Computed values

a regular Al-O bond near the interface of Al2O3 on Al0.25Ga0.75N(0001), 1.6 Å into the amorphous Al2O3 from interface 1, the Ga face, (0001), of Al0.25Ga0.75N against Al2O3, total charge 0, reaction: among the atoms of Al-O + HF, a step that breaks O-Al, Al-F, O-H and Al-F and forms O-H, O-Al, Al-F and Al-F; HISS (remark: one path at one site in one model; not checked against measurements); energy of the reaction-path starting point relative to the neutral site and HF at infinite separation: -1.00 eV; EFS − E(site⁰) − E(HF, gas): 1.08 eV
regular Al-O bond near the interface of Al2O3 on As-terminated In0.5Ga0.5As(001), 1.0 Å into the amorphous Al2O3 from interface 1, the upper As-terminated (001) face of In0.5Ga0.5As against Al2O3, total charge 0, reaction: Al-O + HF → Al-F + H-O; HSE (remark: one path at one site in one model; the bonds that change differ from those named; not checked against measurements); energy of the reaction-path starting point relative to the neutral site and HF at infinite separation: -0.07 eV; transition-state energy, ETS, with the bare neutral site and HF in the gas phase as the energy zero: 1.05 eV; EFS − E(site⁰) − E(HF, gas): 0.25 eV
regular network In-O bond near the interface of a-InGaZn4O7 with an a-Al2O3 overlayer, 2.0 Å into the amorphous InGaZn4O7 from interface 2, total charge 0, reaction: among the atoms of In-O + HF, a step that breaks In-O, Zn-F, Zn-O, Zn-O, O-H and Al-O and forms In-F, Zn-O, Zn-O, Zn-F, O-Al, Al-O and O-H; r2SCAN+rVV10 (remark: one path at one site in one model; not checked against measurements); energy of the reaction-path starting point relative to the neutral site and HF at infinite separation: -0.34 eV; EFS − E(site⁰) − E(HF, gas): -0.84 eV
regular Hf-O bond near the interface of monoclinic HfO2(001) on amorphous SiO2, 0.3 Å into the monoclinic HfO2 from interface 1, total charge 0, reaction: Hf-O + HF → Hf-F + H-O; HISS (remark: one path at one site in one model; the bonds that change differ from those named; not checked against measurements); energy of the reaction-path starting point relative to the neutral site and HF at infinite separation: -0.24 eV; transition-state energy, ETS, with the bare neutral site and HF in the gas phase as the energy zero: 0.11 eV; EFS − E(site⁰) − E(HF, gas): -0.37 eV
regular Si-N bond near the interface of Si2N2O on Si(001), 2.2 Å into the amorphous Si2N2O from interface 1, total charge 0, reaction: Si-N + HF → Si-F + H-N; HSE (remark: one path at one site in one model; the bonds that change differ from those named; may include a change elsewhere in the stack; not checked against measurements); energy of the reaction-path starting point relative to the neutral site and HF at infinite separation: 1.03 eV; EFS − E(site⁰) − E(HF, gas): -0.83 eV
a regular Si-Si bond near the interface of nitrided SiO2 on Si(001), 1.2 Å into the Si from interface 1, total charge 0, reaction: Si-Si + HF → Si-F + H-Si; r²SCAN (remark: one path at one site in one model; not checked against measurements); energy of the reaction-path starting point relative to the neutral site and HF at infinite separation: -0.40 eV; transition-state energy, ETS, with the bare neutral site and HF in the gas phase as the energy zero: 1.09 eV; EFS − E(site⁰) − E(HF, gas): -0.67 eV
a regular Al-O bond near the interface of Al2O3 on GaN(0001), 1.6 Å into the amorphous Al2O3 from interface 1, the Ga face, (0001), of GaN against Al2O3, total charge 0, reaction: among the atoms of Al-O + HF, a step that breaks O-Al, Al-O and O-Al and forms Ga-O, O-Al, O-Al, O-Al, Al-O and Al-F; HISS (remark: one path at one site in one model; not checked against measurements); energy of the reaction-path starting point relative to the neutral site and HF at infinite separation: 0.28 eV; EFS − E(site⁰) − E(HF, gas): 0.01 eV
a regular Si-O bond near the interface of nitrided SiO2 on 4H-SiC(11-20), 0.7 Å into the amorphous SiO2 from interface 1, total charge 0, reaction: Si-O + HF → Si-F + H-O; r²SCAN (remark: one path at one site in one model; an end point may not be fully relaxed; not checked against measurements); energy of the reaction-path starting point relative to the neutral site and HF at infinite separation: -0.08 eV; transition-state energy, ETS, with the bare neutral site and HF in the gas phase as the energy zero: 1.04 eV; EFS − E(site⁰) − E(HF, gas): 0.87 eV
defect-free Si-O bonding site near the interface of an a-SiO2 film on a-InGaZnO4 (model 2), 2.1 Å into the amorphous SiO2 from interface 1, total charge 0, reaction: Si-O + HF → Si-F + H-O; HSE (remark: one path at one site in one model; may include a change elsewhere in the stack; not checked against measurements); energy of the reaction-path starting point relative to the neutral site and HF at infinite separation: 0.10 eV; transition-state energy, ETS, with the bare neutral site and HF in the gas phase as the energy zero: 1.99 eV; EFS − E(site⁰) − E(HF, gas): 1.20 eV
O vacancy near the interface of a HfO2 and SiO2 bilayer on Si(001), HfO2 outermost, 1.1 Å into the amorphous SiO2 from interface 1, the upper (001) face of Si against SiO2, total charge 0, reaction: Si-Si + HF → Si-F + H-Si; RPBE (remark: one path at one site in one model; may include a change elsewhere in the stack; not checked against measurements); energy of the reaction-path starting point relative to the neutral site and HF at infinite separation: 0.07 eV; transition-state energy, ETS, with the bare neutral site and HF in the gas phase as the energy zero: 1.18 eV; EFS − E(site⁰) − E(HF, gas): -1.51 eV
O vacancy near the interface of amorphous SiO2 on monolayer MoS2, 2.5 Å into the amorphous SiO2 from interface 1, total charge 0, reaction: Si-Si + HF → Si-F + H-Si; HSE06+D3(BJ) (remark: one path at one site in one model; not checked against measurements); energy of the reaction-path starting point relative to the neutral site and HF at infinite separation: -0.42 eV; transition-state energy, ETS, with the bare neutral site and HF in the gas phase as the energy zero: 0.65 eV; EFS − E(site⁰) − E(HF, gas): -3.08 eV
regular network In-O bond near the interface of a-InGaZn4O7 with an a-HfO2 overlayer, 0.7 Å into the amorphous InGaZn4O7 from interface 2, total charge 0, reaction: among the atoms of In-O + HF, a step that breaks Ga-F, Zn-O, Zn-O, Zn-O, O-Hf, Hf-O, Hf-O and O-H and forms Zn-F, Zn-O, Zn-O, O-Hf, O-Hf, Hf-O, Hf-O and O-H; HSE (remark: one path at one site in one model; an end point may not be fully relaxed; may include a change elsewhere in the stack; not checked against measurements); energy of the reaction-path starting point relative to the neutral site and HF at infinite separation: -0.73 eV; EFS − E(site⁰) − E(HF, gas): -0.58 eV